DFT results

| compound | symmetry | case | method | remark | result |
|---|---|---|---|---|---|
| InSn2 | - | (001) film, about 7 Å thick, with Si for the outermost Sn | sX-LDA | doubtful | density of states within about 0.2 eV of the Fermi energy 0.428 states/eV per atom |
| hexagonal YSi2 | - | - | r2SCAN+SOC | - | density of states within about 0.2 eV of the Fermi energy 0.575 states/eV per atom; ⟨v_F⟩ 7.247 10⁵ m/s |
| Nb2CuSi2 | Immm | (100) surface, 12.8 Å film | DFT (r2SCAN) | - | density of states within about 0.2 eV of the Fermi energy 0.435 states/eV per atom |
| Bi2Pd4Sr | - | slab model of the (001) surface, about 11 Å thick (on the ordered crystal's own axes), with Sn for the outermost Bi | hybrid DFT (HSE06) | - | density of states within about 0.2 eV of the Fermi energy 0.407 states/eV per atom |
| AgSbSe3 | C2/m | (100) facet, 20.4 Å film | r2SCAN+SOC | - | density of states within about 0.2 eV of the Fermi energy 0.519 states/eV per atom |
| CoSn2 | I4/mcm | (100) surface, 6.3 Å film | r2SCAN+rVV10 | - | density of states within about 0.2 eV of the Fermi energy 0.701 states/eV per atom |
| Al3Mo2V2 | R-3m | (0001) facet, 6.1 Å film | PBEsol+SOC | - | density of states within about 0.2 eV of the Fermi energy 0.968 states/eV per atom |
| CaNiGa2 | Cmcm | (001) surface, 17.2 Å film | hybrid DFT (HSE06) | - | density of states within about 0.2 eV of the Fermi energy 0.390 states/eV per atom |
| CuFrAs | C2/m | (010) facet, 8.3 Å film | r2SCAN+D3(BJ)-ATM+SOC | - | density of states within about 0.2 eV of the Fermi energy 0.950 states/eV per atom |
| Sc3As2S | P-3m1 | - | optPBE-vdW | - | density of states within about 0.2 eV of the Fermi energy 0.325 states/eV per atom |
| L12 TaCo3 | Pm-3m | (311) surface, 5.4 Å film | optB88-vdW | - | density of states within about 0.2 eV of the Fermi energy 1.304 states/eV per atom; spin polarization around the Fermi energy -44.73 %; highest spin moment of any atom 1.293 μB |
| Sc2SbTe | P4/mmm | (110) surface, 14.5 Å film | sX-LDA | - | density of states within about 0.2 eV of the Fermi energy 0.421 states/eV per atom |
| Ba2SrGe6 | Immm | (100) surface, 9.3 Å film | DFT (PBEsol) | - | density of states within about 0.2 eV of the Fermi energy 0.421 states/eV per atom |
| MnSi2 | I4/mmm | - | BLYP+SOC | - | density of states within about 0.2 eV of the Fermi energy 0.293 states/eV per atom; highest spin moment of any atom 0.996 μB; largest magnitude of the atomic orbital moment μ_L 0.001 μB |
| 1T-NbTe2 | - | atomically thin sheet, 4 layers | HISS | - | density of states within about 0.2 eV of the Fermi energy 0.512 states/eV per atom |
| GaRhCaSr | R3m | (11-20) facet, 8.5 Å film | DFT (PBEsol) | doubtful | density of states within about 0.2 eV of the Fermi energy 0.653 states/eV per atom |